DFT results

amorphous InGaZnO4, O atom (bonded to 3 In and 1 Zn at 1.94 to 2.27 Å), defect-free, quenched sample 3 / LAK on r2SCAN geometries (remark: such values missed their lab check; a learned potential made the glass; the sign means little, as η is near 1) / ¹⁷O quadrupole coupling C_Q (eQV_zz/h): 1.67 MHz
amorphous indium gallium zinc oxide with an atomic ratio of In:Ga:Zn = 1:1:2, O atom (bonded to 1 In, 1 Ga and 2 Zn at 1.93 to 2.19 Å), non-defective cell, melt-quench realization 4 / HSE06 on r2SCAN geometries (remark: such values missed their lab check; a learned potential made the glass) / ¹⁷O quadrupole coupling C_Q (eQV_zz/h): 2.40 MHz
amorphous indium gallium zinc oxide with an atomic ratio of In:Ga:Zn = 5:1:3, O atom (bonded to 2 In, 1 Ga and 1 Zn; 2.86 Å from the defect) (the higher in coupling of 2 such) at an O vacancy holding one H (charge +1; as H on metal; the missing O was bonded to 2 In and 1 Zn; nearest metals In at 2.1 Å, In at 2.1 Å, Zn at 2.2 Å, In at 3.2 Å and Zn at 3.2 Å) / HSE06 on r2SCAN geometries (remark: such values missed their lab check; a learned potential made the glass) / ¹⁷O quadrupole coupling C_Q (eQV_zz/h): 2.99 MHz
indium gallium oxide (amorphous, 2 In per 1 Ga), O atom (bonded to 2 In and 1 Ga at 1.85 to 2.15 Å) (the higher in coupling of 2 such), non-defective cell, melt-quench realization 2 / r2SCAN with semicore states (remark: such values missed their lab check; a learned potential made the glass) / ¹⁷O quadrupole coupling C_Q (eQV_zz/h): 5.93 MHz
amorphous indium gallium zinc oxide with an atomic ratio of In:Ga:Zn = 1:1:4, O atom (bonded to 1 Ga and 3 Zn; 3.34 Å from the defect) at interstitial H (charge -1; as a hydroxyl; nearest metals Ga at 2.4 Å, Zn at 2.5 Å, Zn at 2.6 Å, Ga at 2.8 Å and Ga at 3.0 Å) / r²SCAN (remark: such values missed their lab check; a learned potential made the glass; it may ionize in a larger cell; metals trap two of the electrons, and in HSE06 such forms are almost never as stable as charge +1) / ¹⁷O quadrupole coupling C_Q (eQV_zz/h): -3.98 MHz / EFG asymmetry parameter η: 0.58
gallium zinc oxide (amorphous, 5 Ga per 1 Zn), O atom (bonded to 3 Ga; 2.78 Å from the defect) (the higher in coupling of 2 such) at an O vacancy holding one H (charge +1; as H on metal; the missing O was bonded to 2 Ga and 1 Zn; nearest metals Ga at 1.9 Å, Ga at 2.0 Å, Ga at 3.2 Å, Ga at 3.3 Å and Zn at 3.5 Å) / LAK on r2SCAN geometries (remark: such values missed their lab check; a learned potential made the glass; the sign means little, as η is near 1) / ¹⁷O quadrupole coupling C_Q (eQV_zz/h): 4.37 MHz
indium gallium oxide (amorphous, 1 In per 1 Ga), O atom (bonded to 1 In and 2 Ga; 2.72 Å from the defect) at interstitial H (charge +1; as a hydroxyl; nearest metals Ga at 2.4 Å, In at 2.7 Å, Ga at 3.0 Å, Ga at 3.0 Å and In at 3.1 Å) / r²SCAN (remark: such values missed their lab check; a learned potential made the glass) / ¹⁷O quadrupole coupling C_Q (eQV_zz/h): 5.75 MHz / EFG asymmetry parameter η: 0.24
amorphous In-Ga-Zn oxide (In:Ga:Zn = 5:1:6), O atom (neighbours Zn at 1.91 Å (which has 3 O), Ga at 2.00 Å (5 O), In at 2.20 Å (7 O), In at 2.55 Å (5 O); 2.71 Å from the defect) at an O vacancy holding one H (charge -1; as H on metal; the missing O was bonded to 3 In; nearest metals In at 1.9 Å, In at 2.2 Å, In at 2.4 Å, In at 2.5 Å and Ga at 3.6 Å) / LAK on r2SCAN geometries (remark: such values missed their lab check; a learned potential made the glass; it may ionize in a larger cell; metals trap two of the electrons, and in HSE06 such forms are almost never as stable as charge +1; includes a lasting rearrangement of the glass) / ¹⁷O quadrupole coupling C_Q (eQV_zz/h): -1.91 MHz / EFG asymmetry parameter η: 0.51
gallium zinc oxide (amorphous, 2 Ga per 1 Zn), O atom (bonded to 3 Ga at 1.82 to 2.20 Å), non-defective cell, melt-quench realization 2 / HSE06 on r2SCAN geometries (remark: such values missed their lab check; a learned potential made the glass; the sign means little, as η is near 1) / ¹⁷O quadrupole coupling C_Q (eQV_zz/h): -4.85 MHz
indium gallium oxide (amorphous, 1 In per 2 Ga), O atom (bonded to 3 Ga at 1.85 to 1.96 Å), non-defective cell, melt-quench realization 2 / LAK on r2SCAN geometries (remark: such values missed their lab check; a learned potential made the glass) / ¹⁷O quadrupole coupling C_Q (eQV_zz/h): 4.62 MHz
a-Ga<sub>2</sub>O<sub>3</sub>, O atom (bonded to 3 Ga; 2.89 Å from the defect) at an O vacancy (charge 0; the missing O was bonded to 3 Ga; nearest metals Ga at 1.4 Å, Ga at 1.6 Å, Ga at 2.1 Å, Ga at 3.0 Å and Ga at 3.4 Å) / r²SCAN (remark: such values missed their lab check; a learned potential made the glass) / ¹⁷O quadrupole coupling C_Q (eQV_zz/h): 4.96 MHz / EFG asymmetry parameter η: 0.53
amorphous In-Ga-Zn oxide (In:Ga:Zn = 3:1:1), O atom (bonded to 3 In and 1 Zn; 3.73 Å from the defect) at interstitial H (charge -1; as a hydroxyl; nearest metals In at 2.6 Å, In at 2.6 Å, In at 3.2 Å, Ga at 3.3 Å and Zn at 3.7 Å) / HSE06 on r2SCAN geometries (remark: such values missed their lab check; a learned potential made the glass; metals trap two of the electrons, and in HSE06 such forms are almost never as stable as charge +1) / ¹⁷O quadrupole coupling C_Q (eQV_zz/h): -1.67 MHz
amorphous indium gallium zinc oxide with an atomic ratio of In:Ga:Zn = 1:2:1, O atom (bonded to 2 In, 1 Ga and 1 Zn at 1.87 to 2.48 Å), non-defective cell, melt-quench realization 4 / r²SCAN (remark: such values missed their lab check; a learned potential made the glass; the sign means little, as η is near 1) / ¹⁷O quadrupole coupling C_Q (eQV_zz/h): 2.76 MHz / EFG asymmetry parameter η: 0.93
a-In<sub>2</sub>O<sub>3</sub>, O atom (bonded to 3 In; 3.33 Å from the defect) at interstitial H (charge -1; as H on metal; nearest metals In at 1.8 Å, In at 2.0 Å, In at 2.8 Å, In at 3.2 Å and In at 3.3 Å) / r²SCAN (remark: such values missed their lab check; a learned potential made the glass; usually not the lowest form at this charge) / ¹⁷O quadrupole coupling C_Q (eQV_zz/h): 5.01 MHz / EFG asymmetry parameter η: 0.11
amorphous indium gallium zinc oxide with an atomic ratio of In:Ga:Zn = 4:1:1, O atom (bonded to 4 In; 3.17 Å from the defect) at interstitial H (charge -1; as a hydroxyl; nearest metals In at 2.3 Å, Zn at 2.4 Å, In at 2.6 Å, In at 2.7 Å and In at 3.4 Å) / r²SCAN (remark: such values missed their lab check; a learned potential made the glass; it may ionize in a larger cell; metals trap two of the electrons, and in HSE06 such forms are almost never as stable as charge +1; includes a lasting rearrangement of the glass) / ¹⁷O quadrupole coupling C_Q (eQV_zz/h): 2.07 MHz / EFG asymmetry parameter η: 0.42
amorphous In-Ga-Zn oxide (In:Ga:Zn = 2:1:1), O atom (of a hydroxyl; neighbours Ga at 1.89 Å (which has 4 O), In at 2.22 Å (6 O); H at 0.966 Å; 0.97 Å from the defect) at interstitial H (charge +1; as a hydroxyl; nearest metals Ga at 2.5 Å, In at 2.7 Å, In at 3.0 Å, In at 3.3 Å and Zn at 3.5 Å) / HSE06 on r2SCAN geometries (remark: such values missed their lab check; a learned potential made the glass; the sign means little, as η is near 1) / ¹⁷O quadrupole coupling C_Q (eQV_zz/h): 6.32 MHz / EFG asymmetry parameter η: 0.98
amorphous indium gallium zinc oxide with an atomic ratio of In:Ga:Zn = 2:2:1, O atom (bonded to 1 Ga and 2 Zn at 1.85 to 2.01 Å), non-defective cell, melt-quench realization 2 / HSE06 on r2SCAN geometries (remark: such values missed their lab check; a learned potential made the glass; the sign means little, as η is near 1) / ¹⁷O quadrupole coupling C_Q (eQV_zz/h): -4.65 MHz
amorphous indium gallium zinc oxide with an atomic ratio of In:Ga:Zn = 1:3:2, O atom (bonded to 1 In and 3 Zn; 3.99 Å from the defect) at interstitial H (charge +1; as a hydroxyl; nearest metals Zn at 2.4 Å, Zn at 2.5 Å, In at 2.6 Å, Zn at 2.7 Å and Zn at 3.0 Å) / LAK on r2SCAN geometries (remark: such values missed their lab check; a learned potential made the glass) / ¹⁷O quadrupole coupling C_Q (eQV_zz/h): -2.82 MHz
indium zinc oxide (amorphous, 2 In per 1 Zn), O atom (bonded to 3 In at 2.01 to 2.37 Å), non-defective cell, melt-quench realization 1 / r²SCAN (remark: such values missed their lab check; a learned potential made the glass) / ¹⁷O quadrupole coupling C_Q (eQV_zz/h): 4.99 MHz / EFG asymmetry parameter η: 0.32
amorphous indium gallium zinc oxide with an atomic ratio of In:Ga:Zn = 2:1:2, O atom (bonded to 3 In; to 3 In and 1 Zn without the defect; 3.50 Å from the defect) at interstitial H (charge -1; as a hydroxyl; nearest metals Zn at 2.3 Å, Zn at 2.4 Å, In at 2.5 Å, In at 2.7 Å and In at 3.3 Å) / r²SCAN (remark: such values missed their lab check; a learned potential made the glass; metals trap two of the electrons, and in HSE06 such forms are almost never as stable as charge +1; includes a lasting rearrangement of the glass) / ¹⁷O quadrupole coupling C_Q (eQV_zz/h): 4.74 MHz / EFG asymmetry parameter η: 0.30
amorphous indium gallium zinc oxide with an atomic ratio of In:Ga:Zn = 4:2:3, O atom (bonded to 1 In, 1 Ga and 1 Zn; 3.03 Å from the defect) at an O vacancy holding one H (charge -1; as H on metal; the missing O was bonded to 3 In and 1 Zn; nearest metals In at 2.2 Å, In at 2.2 Å, Zn at 2.3 Å, In at 2.3 Å and Ga at 3.2 Å) / LAK on r2SCAN geometries (remark: such values missed their lab check; a learned potential made the glass; it may ionize in a larger cell; metals trap two of the electrons, and in HSE06 such forms are almost never as stable as charge +1) / ¹⁷O quadrupole coupling C_Q (eQV_zz/h): 4.42 MHz
gallium zinc oxide (amorphous, 1 Ga per 1 Zn), O atom (bonded to 2 Ga and 1 Zn; to 2 Ga and 2 Zn without the defect; 2.39 Å from the defect) at interstitial H (charge -1; as a hydroxyl; nearest metals Ga at 2.4 Å, Zn at 2.4 Å, Zn at 2.7 Å, Zn at 3.1 Å and Zn at 3.2 Å) / HSE06 on r2SCAN geometries (remark: such values missed their lab check; a learned potential made the glass; metals trap two of the electrons, and in HSE06 such forms are almost never as stable as charge +1; includes a lasting rearrangement of the glass) / ¹⁷O quadrupole coupling C_Q (eQV_zz/h): -4.15 MHz
gallium zinc oxide (amorphous, 1 Ga per 2 Zn), O atom (of a hydroxyl; neighbours Zn at 1.98 Å (which has 3 O), Zn at 2.05 Å (5 O), Ga at 2.26 Å (4 O); H at 1.033 Å; 1.03 Å from the defect) at interstitial H (charge -1; as a hydroxyl; nearest metals Zn at 2.3 Å, Zn at 2.4 Å, Ga at 2.6 Å, Ga at 2.6 Å and Ga at 2.9 Å) / HSE06 on r2SCAN geometries (remark: such values missed their lab check; a learned potential made the glass; metals trap two of the electrons, and in HSE06 such forms are almost never as stable as charge +1) / ¹⁷O quadrupole coupling C_Q (eQV_zz/h): 2.99 MHz / EFG asymmetry parameter η: 0.32
amorphous indium gallium zinc oxide with an atomic ratio of In:Ga:Zn = 2:3:1, O atom (bonded to 2 In, 1 Ga and 1 Zn; 2.88 Å from the defect) at interstitial H (charge -1; as a hydroxyl; nearest metals Ga at 2.4 Å, In at 2.6 Å, Ga at 2.6 Å, In at 3.0 Å and Zn at 3.1 Å) / r²SCAN (remark: such values missed their lab check; a learned potential made the glass; metals trap two of the electrons, and in HSE06 such forms are almost never as stable as charge +1) / ¹⁷O quadrupole coupling C_Q (eQV_zz/h): 2.27 MHz / EFG asymmetry parameter η: 0.68
indium zinc oxide (amorphous, 1 In per 1 Zn), O atom (neighbours In at 2.07 Å (which has 5 O), Zn at 2.12 Å (4 O), In at 2.21 Å (6 O), In at 2.55 Å (5 O); 2.93 Å from the defect) at an O vacancy (charge +2; the missing O was bonded to 3 In; nearest metals In at 1.9 Å, In at 2.1 Å, In at 2.6 Å, Zn at 2.9 Å and Zn at 3.3 Å) / r²SCAN (remark: such values missed their lab check; a learned potential made the glass) / ¹⁷O quadrupole coupling C_Q (eQV_zz/h): -2.57 MHz / EFG asymmetry parameter η: 0.69
indium zinc oxide (amorphous, 5 In per 1 Zn), O atom (bonded to 2 In and 1 Zn at 2.04 to 2.08 Å), non-defective cell, melt-quench realization 2 / r2SCAN with semicore states (remark: such values missed their lab check; a learned potential made the glass) / ¹⁷O quadrupole coupling C_Q (eQV_zz/h): 2.70 MHz